| crystal | space group | method | result |
|---|---|---|---|
| K3NpSn2Se6 | C2/m, No. 12 | r²SCAN+rVV10 | mean Bader effective charge QB of K 0.80 e; mean Bader effective charge QB of Np 1.87 e; mean Bader effective charge QB of Sn 1.04 e; mean Bader effective charge QB of Se -1.06 e |
| CaTiO3 | P2_1/c, No. 14 | r2SCAN meta-GGA | mean Bader effective charge QB of Ca 1.60 e; mean Bader effective charge QB of Ti 2.26 e; mean Bader effective charge QB of O -1.29 e |
| cubic CsGeBr3 | Pm-3m | r²SCAN+rVV10 | mean Bader effective charge QB of Cs 0.86 e; mean Bader effective charge QB of Ge 0.99 e; mean Bader effective charge QB of Br -0.62 e |
| CuHgI2 | P2/m, No. 10 | r²SCAN+rVV10 | mean Bader effective charge QB of Cu 0.38 e; mean Bader effective charge QB of Hg 0.29 e; mean Bader effective charge QB of I -0.33 e |
| Pb2CdBr6 | P-3, No. 147 | r²SCAN+rVV10 | mean Bader effective charge QB of Pb 1.21 e; mean Bader effective charge QB of Cd 1.09 e; mean Bader effective charge QB of Br -0.58 e |
| Mg2V3O8 | P6_3mc, No. 186 | r²SCAN+U | mean Bader effective charge QB of Mg 1.76 e; mean Bader effective charge QB of V 2.20 e; mean Bader effective charge QB of O -1.27 e |
| Cu2GaSbS4 | Pmn2_1, No. 31 | r2SCAN meta-GGA | mean Bader effective charge QB of Cu 0.55 e; mean Bader effective charge QB of Ga 1.28 e; mean Bader effective charge QB of Sb 1.18 e; mean Bader effective charge QB of S -0.89 e |
| T′-La2CuO4 | I4/mmm | r2SCAN meta-GGA | mean Bader effective charge QB of La 2.11 e; mean Bader effective charge QB of Cu 1.02 e; mean Bader effective charge QB of O -1.31 e |
| BaVOF4 | Fdd2, No. 43 | r²SCAN+U | mean Bader effective charge QB of Ba 1.76 e; mean Bader effective charge QB of V 2.23 e; mean Bader effective charge QB of O -0.90 e; mean Bader effective charge QB of F -0.77 e |
| NbPCl10 | P-1, No. 2 | r²SCAN+rVV10 | mean Bader effective charge QB of Nb 2.47 e; mean Bader effective charge QB of P 3.00 e; mean Bader effective charge QB of Cl -0.55 e |
| Cu3AlTe4 | P-43m, No. 215 | r2SCAN meta-GGA | mean Bader effective charge QB of Cu 0.16 e; mean Bader effective charge QB of Al 1.97 e; mean Bader effective charge QB of Te -0.61 e |
| CdZnO2 | P3m1, No. 156 | r2SCAN meta-GGA | mean Bader effective charge QB of Cd 1.26 e; mean Bader effective charge QB of Zn 1.25 e; mean Bader effective charge QB of O -1.26 e |